Computed values

Mg₄GaSn (space group P4/mmm) was studied in rMS-RPBEl, where its computed band-gap energy equals 0.0 eV.
ordered CdI₀.₅Cl₁.₅ (space group Cm) was studied in r2SCAN meta-GGA, where its computed band-gap energy equals 2.8 eV.